Calculated properties

Crystal & Space group & Case & Theory & Remark & Result \\
\hline
Co1 Ga1 Zr4 & P4/mcc & (101) facet, 4.1 Å film & r2SCAN & - & mean nearest-neighbor separation 2.536 angstrom; separation of the film's two opposite outermost atomic planes 2.680 angstrom; minimum interatomic distance 2.318 angstrom \\
Sc2TeSe & R-3m & (10-10) surface, 11.4 Å film & HISS & doubtful: it includes the strain energy of another functional's geometry & surface energy per unit area 0.8 J/m2 \\
Ga6 Ni5 & C2/m & neutral vacancy on the nickel sublattice (site 2 of 3), 33-atom cell, Ni-rich & PBEsol & doubtful: it relaxed to a cell whose proportions differ from the given one's by over 8% & formation enthalpy 0.7 eV \\
K1 O8 S2 V1 & C2/m & neutral hydrogen interstitial, 36-atom cell & LDA+U & - & total magnetic moment per cell 7 μB; largest atomic spin magnetic moment 2.178 μB \\
Ga1 O1 & Immm & (100) facet, 9.8 Å film & r2SCAN & - & calculated band-gap energy 1.3 eV \\
Mo2 Ru1 V3 & P4/mmm & (110) facet, 8.5 Å film & r2SCAN & - & surface energy per unit area 2.9 J/m2 \\
Ni6 Sb1 Si1 & P4/mmm & silicon-site copper, 1 in 4 & HSE06 & - & density of electronic states g(E) within roughly 0.4 eV on either side of the Fermi level 0.398 states/eV per atom \\
I1 La1 O4 Sb1 Y1 & I4/mmm & - & SevenNet-l3i5 (machine-learned potential) & - & cell volume per atom 19 Å³/atom \\
Mg1 S1 Se3 Zn3 & Cm & (010) facet, 10.0 Å film & r2SCAN & - & conduction band minimum below the vacuum level 3.4 eV \\
InCrS3 & - & neutral S vacancy (next to 1 Cr and 2 In) in a sheet, 20-atom cell & r2SCAN & doubtful & ionization energy 6.2 eV \\
Au4 Sn1 & I4/m & - & r2SCAN & - & B$_{0}$ 124 GPa \\
Cu2 Ni1 Ru6 & Immm & - & PBEsol & - & cell volume per atom 13 Å³/atom \\
Cl4 Cu2 K1 Li1 & I222 & - & r2SCAN & - & cell volume per atom 24 Å³/atom \\
Cr2 Rh3 & I4/mmm & neutral helium interstitial, 25-atom cell & r2SCAN & - & density of electronic states g(E) within roughly 0.4 eV on either side of the Fermi level 0.941 states/eV per atom \\
Hg3 Te8 Zn5 & Cm & neutral vacancy on the zinc sublattice (site 1 of 4), 32-atom cell, from the pure elements & PET-OMat-S+D3(BJ) (machine-learned potential) & - & formation enthalpy 1.6 eV \\
HfZrBiSb & P-3m1 & (11-20) surface, 10.3 Å film & HSE12s & - & calculated band-gap energy 0.0 eV \\
Ge2 S1 Se7 Sn2 & P3m1 & neutral vacancy on the selenium sublattice (site 6 of 7), 36-atom cell & rev-vdW-DF2 & - & density of electronic states g(E) within roughly 0.4 eV on either side of the Fermi level 0.288 states/eV per atom \\
K3CaHP2O8 & C2/m & N substituting for P, 1 in 8 & RS-DDH & - & calculated width of the largest electronic gap close to E$_{F}$ 8.831 eV; calculated electronic gap between occupied and empty levels 8.831 eV \\
Co1 Ge4 Ni2 Pt1 & Pm & - & LAK & - & density of electronic states g(E) within roughly 0.4 eV on either side of the Fermi level 0.311 states/eV per atom \\
As2 In6 N1 P3 & Cm & indium-site gallium (site 4 of 6), 16.7% Ga & TASK & - & calculated width of the largest electronic gap close to E$_{F}$ 0.816 eV; calculated electronic gap between occupied and empty levels 0.816 eV \\
Bi2 Hg1 Sn2 & P4/mbm & - & r2SCAN & - & cell volume per atom 31 Å³/atom \\
NiTi & P21/m & (001) surface, 4.6 Å film & rMS-RPBEl & - & work function 3.7 eV \\
B2 C1 S1 & I$\bar{4}$2d & boron-site gallium, 1 in 32 & r2SCAN & - & calculated width of the largest electronic gap close to E$_{F}$ 1.543 eV; calculated electronic gap between occupied and empty levels 1.543 eV \\
As1 Au1 Te1 & C2/m & - & PET-OMAD-S (machine-learned potential) & - & formation energy per atom 0.0 eV/atom \\